[HSE06 hybrid DFT] sinoite (disilicon dinitride oxide), Al substitutional on Si paired with a B substitutional on Si, charge 0, spin 1, about C1 symmetry, nucleus: N with 1 B at 1.66 Å and 2 Si at 1.81 to 1.82 Å, 2.64 Å from the atom with the most spin: isotropic ¹⁴N hyperfine coupling a = 16.1 MHz, axial ¹⁴N hyperfine coupling b (A∥ = a + 2b) = 19.0 MHz, quadrupole coupling eQVzz/h of ¹⁴N = 3.84 MHz, field-gradient asymmetry η = 0.14, net spin on the atom (in its Voronoi cell) = 0.802 electrons, net s spin on the atom (in its PAW sphere) = 0.022 electrons
[HSE06 ΔSCF on r2SCAN+rVV10 geometries] (010)-oriented β-Ga2O3 with a hydroxylated surface (terminal OH: 5.8 × 10¹⁴ cm⁻², bridging OH: 5.8 × 10¹⁴ cm⁻²), surface Ga atom (bonded to 5 O, and to O of the adsorbate; 1.7 Å below the adsorbate-free surface's top heavy atom) beside the adsorbed product of the step O-H* + AlMe2(OiPr) → O-AlMe(OiPr)* + CH4, adsorption density 0.73 nm⁻² (remark: its lab check passed, but had no case like this; its calibration, in a metal, may not carry over; the product may have lower forms): core-level Ga 2p3/2 binding energy (from the vacuum level of the adsorbate-free surface, calibrated to one measured line) = 1122.70 eV
[HSE06 hybrid DFT] cubic scandia, Fe substitutional on Sc, Wyckoff 8a site with 6 O neighbours, mean distance 2.12 Å, chemical potentials set to the elemental phases (remark: a hybrid suits this metal reservoir poorly; not checked against measurements): formation energy with Fermi level in mid gap = 5.27 eV, most stable charge with Fermi level in mid gap = 0.00 e, formation energy with Fermi level at valence band top (charge +3) = 3.45 eV, formation energy with Fermi level at valence band top (charge +2) = 3.62 eV, formation energy with Fermi level at valence band top (charge +1) = 4.34 eV, formation energy with Fermi level at valence band top (charge 0) = 5.27 eV
[HISS] 4H-silicon carbide (space group P63mc), P substitutional on C paired with a missing C atom, hexagonal and quasi-cubic C sites, net spin 1 μB at charge +2 and 0 μB at charge +1, metastable configuration at charge +2 (remark: from an extrapolated curve; such barriers missed their lab check, and real ones can be far lower): classical capture barrier from the configuration-coordinate curves (electron capture at charge +2) = 2.16 eV
[DFT (PBEsol)] Sc-doped polar orthorhombic Hf0.5Zr0.5O2 (Pca2₁) with Sc on 12.5% of cation sites and charge-compensating vacancies on 3.12% of O sites, 0% biaxially strained (001) film, disorder represented by a single Hf14Zr14Sc4O62 SQS, concerted polarization flip via Pbcm as the oxygens pass between cations from one side of their plane to the other (remark: the same calculation in r2SCAN+rVV10 missed its lab check; real films switch at far lower fields): intrinsic coercive field from the path's steepest slope (forward) = 18.9 MV/cm, intrinsic coercive field from the path's steepest slope (backward) = 20.1 MV/cm
[ωB97M-V//ωB97X-D3(BJ)] gas-phase reaction of SnCl4 with (CH3)3CNH2 to form Sn((CH3)3CNH)Cl3 by proton transfer and HCl elimination: reaction enthalpy at 298 K = 53.8 kJ/mol, Gibbs energy of reaction at 100 °C and 1 bar = 59.6 kJ/mol, Gibbs energy of reaction at 200 °C and 1 bar = 61.7 kJ/mol, Gibbs energy of reaction at 300 °C and 1 bar = 63.8 kJ/mol, Gibbs energy of reaction at 400 °C and 1 bar = 65.8 kJ/mol
[DFT (PBEsol)] p(2×2) asymmetric-dimer phase of bare Si(100), band of the N-C stretch of CH3 bonded to N (mixed with the N-C stretch of CH2 bonded to C and N; rock of CH3 bonded to N; the higher in wavenumber of 2 such; one mode per cell) at the reacting site after the step Hf(NEtMe)4 → Hf(NEtMe)3* + NEtMe*, cell covering 1.2 square nanometres (remark: not checked against measurements; the product may have lower forms; rough, from few k-points): infrared intensity (per cell, summed over both in-plane directions) = 40 km/mol
[PBEsol at r2SCAN's lattice] anatase titania (space group I41/amd), Al substitutional on Ti paired with a N substitutional on O, charge +4, C1 symmetry, local vibrational mode: the 2nd highest of 4, an asymmetric O-N-O stretch (remark: its lab check passed, but had no case like this; the structure may be metastable in r2SCAN): harmonic wavenumber = 1241 cm-1
[r2SCAN+rVV10] amorphous SiO2 with 1.4 free OH per nm², top Si atom (originally bonded to 4 O) carrying 2 HCOO (the surface has 2 H on its O atoms), simulation cell with a 1.45 nm² cross-section parallel to the surface (remark: a state may be metastable; another Si also takes a fifth neighbour, which the equation doesn't show; one patch of a glass that a learned potential made; the site is in a strained three-membered ring; the surface is metastable, as it has a lower form): outward displacement of the Si atom = 1.12 Å, number of the Si atom's remaining bonds to the surface = 1
[DFT (PBEsol)] Sc diffusion along the [1-100] symmetric tilt boundary with a (11-22) boundary plane in hcp Ru (remark: the same calculation in r2SCAN missed its lab check): activation energy including any defect formation (along [1-100]) = 4.43 eV, activation energy including any defect formation (along [11-2-3]) = 3.81 eV, activation energy in the easiest direction minus the bulk's = -1.27 eV, activation energy in the easiest direction minus the bulk's, plus the segregation energy = -1.82 eV
[PBEsol ΔSCF on HSE06 geometries] fully strained Al0.25Ga0.75N on (0001) GaN, Ga atom (bonded to 3 N at 1.97 to 2.10 Å and 1 Ga at 2.67 Å; 1.8 Å from the defect's centre; 3.9 Å into the GaN from the interface at the N face (000-1) of GaN) at an N vacancy (charge -1; 3.6 Å into the GaN from the interface at the N face (000-1) of GaN) in a stack (remark: atoms' shifts narrowly missed their lab check; one small model of the interface; the alloy is an ordered stand-in): core-level Ga 2p binding-energy shift (relative to the mean line inside the GaN without the defect) = -0.79 eV, initial-state part of the Ga 2p shift (relative to the mean line inside the GaN without the defect) = -0.29 eV, final-state (screening) part of the Ga 2p shift (relative to the mean line inside the GaN without the defect) = -0.50 eV
[r2SCAN+rVV10] a rearranged form of bare C54-TiSi2(001), after adsorbing 7.7 S per nm², 1.57 nm² cell (remark: a rebuilt layer, which a real surface needn't reach): number of broken back bonds in the cell = 21
[r2SCAN+rVV10] isolated slab with 6 metal-atom layers built from bulk P21/c HfO2 in the (001) orientation, 2×1 cell, bare, 1 Be and 1 V_O per 53 Å² cell with Be substituted for Hf, dopants in the middle layers (remark: not checked against measurements; the doped film is only metastable; the k-mesh can miss a band edge): ionisation energy (face with the higher vacuum level) = 7.40 eV, ionisation energy (face with the lower vacuum level) = 6.43 eV, electron affinity (face with the higher vacuum level) = 4.10 eV, electron affinity (face with the lower vacuum level) = 3.13 eV, calculated band gap (counting any surface states) = 3.30 eV
[HSE06 + a hydrogenic model with r2SCAN's band mass] BiSbTe3 (space group P2/m), Mg on Sb's site, an ordered alloy (remark: an unsure finite-size correction; spin-orbit coupling matters here, and is left out; this method missed its lab check): transition level above valence band (0/-1) = 0.00 eV, transition level below conduction band (0/-1) = 0.63 eV
[RPBE//r2SCAN+rVV10] bare Nb(110), reaction CoCp(CO)2 → Co(C5H5)(CO)* + CO* (dissociative adsorption), 1.23 nm² cell (remark: not checked against measurements): adsorption energy before reaction (negative if bound) = -3.18 eV, reaction energy (from the separated reactants to the product) = -3.07 eV, reaction energy (from the separated reactants to the product, at the best site found) = -3.38 eV
[LAK on r2SCAN geometries] In2O3 in the amorphous phase, O atom (bonded to 4 In; 2.83 Å from the defect) at an O vacancy holding one H (charge +1; as H on metal; the missing O was bonded to 4 In; nearest metals In at 2.1 Å, In at 2.1 Å, In at 2.4 Å, In at 2.5 Å and In at 3.5 Å) (remark: such values missed their lab check; a learned potential made the glass): quadrupole coupling C_Q of ¹⁷O = 1.22 MHz
[r2SCAN meta-GGA] amorphous Ga-Zn-O with Ga:Zn = 1:1, O atom (bonded to 1 Ga and 2 Zn; 3.08 Å from the defect) at an O vacancy (charge 0; the missing O was bonded to 1 Ga and 3 Zn; nearest metals Zn at 1.6 Å, Ga at 1.6 Å, Zn at 1.8 Å, Ga at 3.0 Å and Zn at 3.0 Å) (remark: such values missed their lab check; a learned potential made the glass): quadrupole coupling C_Q of ¹⁷O = -5.89 MHz, field-gradient asymmetry η = 0.77
[r2SCAN+rVV10//rev-vdW-DF2] CHC(C)CHO adsorbed on the Ir (100) facet (remark: the same calculation in rev-vdW-DF2 missed its lab check): formation energy (against CH4(g), H2O(g) and H2(g)) = 5.37 eV
[LAK on r2SCAN geometries] ZnO (P63mc) at a doping level of 1.2×10²¹ cm⁻³ (2.78% substitution of Zn by As), neutral dopant array, unrelaxed cell (undoped r2SCAN lattice), site symmetry m, SOC off (remark: not checked against measurements; another form is close in energy, and other methods may prefer it; one dopant per cell can't show mixed charge states): number of free electrons per dopant = 1
[a collision-limit estimate on r2SCAN-D4//PBE0-D3(BJ)] gas-phase reaction Os(CO)5 → Os(CO)4 + CO (remark: not checked against measurements): log10 of an upper bound on the high-pressure rate constant in s⁻¹ (200 °C) = -0.9, log10 of an upper bound on the high-pressure rate constant in s⁻¹ (300 °C) = 2.4, log10 of an upper bound on the high-pressure rate constant in s⁻¹ (400 °C) = 4.8
[HSE06 hybrid DFT] P-on-In substitution close to the interface of a pseudomorphic In0.5Ga0.5As layer on InP(001), d = 6.8 Å from interface 1 into InP, NN: 4 P (remark: one site in one model): net spin moment (charge state -1) = 1 μB, length of the P atom's shortest bond, to P (charge state -1) = 2.280 Å, intrinsic atomic orbital (IAO) charge of the P atom (charge state -1) = 0.01 e, largest Hirshfeld spin of one atom, on P (charge state -1) = 0.30 μB
[r2SCAN meta-GGA] N5Ta4 (space group I4/m), F bound to the Ta vacancy, F with 2 Ta and 3 N neighbors (remark: rough, from a coarse k-mesh): relaxation volume = 5.5 Å³
[DD-PBE0 on HSE06 geometries] cubic yttria (space group Ia-3), Cl substitutional on O, Q = -1, S = 1, ~C1: net spin on all the Cl atoms = 0.01 electrons, net spin on all the O atoms = 0.69 electrons, net spin on all the Y atoms = 1.30 electrons
[r2SCAN ΔSCF on r2SCAN+rVV10 geometries] clean Al(111) surface, surface Al atom (bonded to 9 Al, and to O of the adsorbate; level with the adsorbate-free surface's top heavy atom; one of 4 alike) beside the adsorbed product of the step O2 → O* + O* (O2 dissociates at its O-O bond), adsorption density 0.91 nm⁻² (remark: its lab check passed, but had no case like this; the product may have lower forms): core-level Al 2p3/2 binding energy (from the Fermi level, calibrated to one measured line) = 73.06 eV, core-level Al 2p3/2 binding-energy shift (relative to the substrate's own line) = 0.41 eV, initial-state part of the Al 2p3/2 shift (relative to the substrate's own line) = 0.31 eV, final-state (screening) part of the Al 2p3/2 shift (relative to the substrate's own line) = 0.10 eV